Relaxed structures from a DFT study of the reaction Sb2(g) → Sb2* (adsorption of a growth species) on clean InAs(001)-β2(2×4)

They can include metastable forms and reference structures, such as a clean host or a free molecule. Learned potentials proposed many of the starting structures, and made any amorphous part.

A slab (As56H24In44Sb2), relaxed in r2SCAN+rVV10 with the first 56 atoms held:
126
Lattice="17.2042 0 0 0 17.2042 0 0 0 25" pbc="T T F"
H 0.987 0 6
H 3.314 0 6
H 7.615 0 6
H 9.589 0 6
H 11.916 0 6
H 16.217 0 6
H 3.314 4.301 6
H 5.288 4.301 6
H 7.615 4.301 6
H 11.916 4.301 6
H 13.89 4.301 6
H 16.217 4.301 6
H 0.987 8.602 6
H 3.314 8.602 6
H 7.615 8.602 6
H 9.589 8.602 6
H 11.916 8.602 6
H 16.217 8.602 6
H 3.314 12.903 6
H 5.288 12.903 6
H 7.615 12.903 6
H 11.916 12.903 6
H 13.89 12.903 6
H 16.217 12.903 6
As 2.15 0 6.994
As 6.452 0 6.994
As 10.753 0 6.994
As 15.054 0 6.994
As 2.15 4.301 6.994
As 6.452 4.301 6.994
As 10.753 4.301 6.994
As 15.054 4.301 6.994
As 2.15 8.602 6.994
As 6.452 8.602 6.994
As 10.753 8.602 6.994
As 15.054 8.602 6.994
As 2.15 12.903 6.994
As 6.452 12.903 6.994
As 10.753 12.903 6.994
As 15.054 12.903 6.994
In 2.15 2.15 8.514
In 6.452 2.15 8.514
In 10.753 2.15 8.514
In 15.054 2.15 8.514
In 2.15 6.452 8.514
In 6.452 6.452 8.514
In 10.753 6.452 8.514
In 15.054 6.452 8.514
In 2.15 10.753 8.514
In 6.452 10.753 8.514
In 10.753 10.753 8.514
In 15.054 10.753 8.514
In 2.15 15.054 8.514
In 6.452 15.054 8.514
In 10.753 15.054 8.514
In 15.054 15.054 8.514
As 12.898 2.099 9.964
As 4.326 2.178 10.025
As 0.049 2.252 9.963
As 8.621 2.257 10.02
As 8.619 6.339 10.013
As 4.33 6.433 10.038
As 12.891 10.708 9.975
As 4.329 10.772 10.035
As 0.047 10.852 9.968
As 8.618 10.866 10.01
As 8.622 14.947 10.024
As 4.326 15.028 10.027
As 12.965 6.445 10.143
As 17.191 6.412 10.129
As 17.192 15.013 10.129
As 12.973 15.054 10.13
In 8.642 8.603 11.316
In 8.701 0 11.353
In 4.385 0.002 11.466
In 16.985 0.122 11.473
In 4.379 8.604 11.496
In 16.957 8.722 11.475
In 13.336 0.074 11.563
In 13.167 4.166 11.587
In 4.432 4.3 11.629
In 13.26 8.677 11.59
In 13.167 12.795 11.585
In 4.427 12.903 11.628
In 17.143 4.226 11.699
In 8.677 4.307 11.704
In 17.134 12.828 11.703
In 8.676 12.893 11.706
As 2.099 0.009 12.845
As 6.575 0.001 12.848
As 10.951 -0.002 12.792
As 2.075 8.613 12.845
As 10.827 8.601 12.787
As 6.589 8.602 12.877
As 15.123 3.417 13.248
As 2.256 4.296 13.205
As 10.887 4.263 13.18
As 2.251 12.904 13.206
As 10.888 12.918 13.18
As 15.183 0.915 13.263
As 6.543 4.278 13.316
As 15.147 9.512 13.262
As 15.108 12.017 13.252
As 6.539 12.924 13.313
In 2.909 1.989 14.335
In 10.231 1.972 14.33
In 2.898 6.616 14.31
In 2.9 10.594 14.329
In 2.907 15.218 14.318
In 10.229 15.217 14.315
In 10.739 6.589 14.441
In 10.746 10.601 14.458
In 6.594 6.652 14.629
In 6.601 10.552 14.631
In 6.574 1.896 14.663
In 6.571 15.304 14.657
As 4.478 1.239 16.249
As 4.475 7.357 16.207
As 4.485 9.844 16.215
As 4.472 15.959 16.24
As 8.672 15.952 16.249
As 8.671 1.232 16.257
As 8.072 7.37 16.799
As 8.081 9.833 16.8
Sb 10.743 7.147 17.143
Sb 10.756 10.028 17.155
